formula	space group	case	method	remark	net magnetic moment [μB per atom]
CrMn2Co	Fm-3m	+1.6% biaxial strain in the (110) plane	DFT (r2SCAN)	-	2.8
MnAl2	P4/mmm	-	DFT (PBEsol)	-	0.4
Ti3GeO	Pm-3m, #221	-	hybrid DFT (HSE06)	-	0.8
FeMnSe3	Cmc21	-	DFT (r2SCAN)	-	0.7
MoCo2Al	Fm-3m	spins parallel	MS0	-	0.7
Mn3N2	I4/mmm, #139	+2% biaxial strain in the (001) plane	r2SCAN+SOC	not the ground state	1.8
MnSe	P63/mmc	-	SOGGA	not the ground state	1.9
CuFeCoSnGe	Pmma, #51	spins parallel	DFT (LDA)	-	0.1
FrMnBi	P4/nmm, #129	-	PBEsol+SOC	-	0.0
PdCo2Pt5Ni2	P2/m, #10	+2% uniaxial strain along [100]	r2SCAN+rVV10	-	0.8
RbPrS2	R-3m	-	DFT (r2SCAN)	-	0.5
Mn4AlC2As	P-6m2, #187	spins ferromagnetic	GAM	doubtful: it relaxed to a cell whose proportions differ from the given one's by over 8%	1.2